compound & case & method & remark & ¹¹¹Cd isotropic hyperfine coupling constant [MHz] & b(¹¹¹Cd) [A∥ = a + 2b] [MHz] \\
\hline
rutile GeO$_{2}$ & Cd incorporated on the Ge sublattice, charge -1, spin 1/2, about D2h symmetry, nucleus: Cd with 6 O at 2.07 to 2.11 Å, part of the defect and with the most spin & DD-PBE0 on HSE06 geometries & the isotropic part lacks core polarization & 448 & 93.2 \\